{"compound": "RuAl", "space_group": "Pm-3m", "system": "Zn_Al", "method": "r²SCAN", "Ω_rel (supercell size: 216 sites) [Å3]": 0.2, "nearest defect atom–Ru distance [Å]": 2.58, "Bader charge on the Zn point-defect atom [e]": 0.30}
{"compound": "clean W(110)", "system": "reaction C4H10N* → C4H9N + H* at a full inhibitor layer of butylamine (bound by BuNH2 → C4H10N* + ½ H2; 6.1 per nm²), simulation cell cross-section 1.48 nm²", "method": "transition-state theory on rev-vdW-DF2//r2SCAN+rVV10", "remark": "r2SCAN+rVV10 missed its lab check on layers' densities and losses; the loss may only thin the layer", "log₁₀ of the net reaction rate per surface site (s⁻¹) at 150 °C, side reactions ignored": 3.0, "log₁₀ of the net reaction rate per surface site (s⁻¹) at 250 °C, side reactions ignored": 5.0, "log₁₀ of the net reaction rate per surface site (s⁻¹) at 350 °C, side reactions ignored": 6.3, "log₁₀ of the net reaction rate per surface site (s⁻¹) at 450 °C, side reactions ignored": 7.3}
{"compound": "gaseous SeCl(OiPr)", "system": "name: chloro(isopropoxo)selenium", "method": "ωB97X-D3(BJ)", "Se–Cl separation [Å]": 2.164, "Se–O separation [Å]": 1.756, "angle between the Se–Cl and Se–O bonds [degrees]": 100}
{"compound": "wurtzite AlN alloyed with Be and Sn at 8.33% and 8.33% of the cation sites, respectively", "system": "stress-free, Al40Be4Sn4N48 SQS supercell, one configuration, monodomain", "method": "r²SCAN", "remark": "the same calculation in r2SCAN+rVV10 missed its lab check", "piezoelectric coefficient d33 [pm/V]": 5.7, "piezoelectric coefficient d31 [pm/V]": -2.3, "piezoelectric coefficient d15 [pm/V]": -2.5, "clamped-film piezoelectric coefficient d33,f along c [pm/V]": 4.37}
{"compound": "gaseous MgEt(NH2)", "system": "name: amido(ethyl)magnesium", "method": "ωB97M-V without VV10//ωB97X-D3(BJ)", "remark": "not checked against measurements", "average static electronic dipole polarizability [Å3]": 9.43}
{"compound": "bare monoclinic ZrO2(-111)", "system": "C atom (bonded to 3 H and C; one of 2 alike) of intact adsorbed iPrOH, coverage 0.75 per nm²", "method": "HSE06 ΔSCF on r2SCAN+rVV10 geometries", "remark": "not checked against measurements", "core-level C 1s binding-energy shift (relative to C bonded to 3 H and C in gaseous iPrOH) [eV]": -0.27}
{"compound": "rock salt Al0.83Sc0.17N with Gd on 2.08% of the cation sites", "system": "stress-free, one quasi-random Al39Sc8GdN48 cell", "method": "r2SCAN+rVV10", "remark": "this method missed its lab check", "relative energy with respect to the wurtzite phase [meV per formula unit]": 238.0}
{"compound": "gaseous Mo(OMe)", "system": "name: methoxomolybdenum", "method": "ωB97X-D3(BJ)", "Hirshfeld partial charge on molybdenum [e]": 0.28, "Hirshfeld charge on the methoxy ligand [e]": -0.28, "Mo Hirshfeld spin population": 4.82, "methoxido ligand spin population from Hirshfeld analysis": 0.18}
{"compound": "3C-SiC", "system": "Ba_C", "method": "HSE06", "remark": "may be too deep; a less sure level", "trap level Et − Ev (+1/+2) [eV]": 1.65, "trap depth Ec − Et (+1/+2) [eV]": 0.58}
{"compound": "H-passivated In0.5Ga0.5P(001) with a 2×2 reconstruction", "system": "reaction Zn(CH3)2(g) + H* → ZnCH3* + CH4(g) (exchange with a surface group; the molecule's C atom bonds to the surface group's H atom, and the rest of the molecule stays on the surface) at a surface P atom, 1.28 nm² periodic cell with one H atom on every dimer", "method": "transition-state theory on rev-vdW-DF2//r2SCAN+rVV10", "remark": "not checked against measurements; one random arrangement of the alloy", "log10 r (r in s⁻¹ per free site), from the gas phase at 1 Torr and 400 °C": -1.7, "log10 r (r in s⁻¹ per free site), from the gas phase at 1 Torr and 550 °C": -1.0, "log10 r (r in s⁻¹ per free site), from the gas phase at 1 Torr and 700 °C": -0.4, "log10 of the surface reaction rate constant in s⁻¹, starting from the adsorbed state, at 400 °C": 6.4, "log10 of the surface reaction rate constant in s⁻¹, starting from the adsorbed state, at 550 °C": 7.6, "log10 of the surface reaction rate constant in s⁻¹, starting from the adsorbed state, at 700 °C": 8.4}
{"compound": "decomposition of adsorbed Ta(NH2)Cl3 to adsorbed Ta(NH)Cl3 and adsorbed H on the nitrogen-terminated (10-11) face of ε-TaN", "method": "RPBE//rev-vdW-DF2", "remark": "this method puts whole depositions too far uphill", "energy change of the surface reaction, each species adsorbed on its own [eV]": -1.23}
{"compound": "OH overlayer on θ-CuAl2(001) with Al termination", "system": "cell cross-section 1.46 nm^2", "method": "optB88-vdW//rev-vdW-DF2", "remark": "not checked against measurements; the surface itself rearranges; lies above a mixture of thinner and denser layers in rev-vdW-DF2", "average formation energy per adsorbate at a coverage of 5.5 nm⁻², relative to gas-phase H2O and H2 [eV]": -1.61, "average formation energy per adsorbate at a coverage of 8.2 nm⁻², relative to gas-phase H2O and H2 [eV]": -1.71}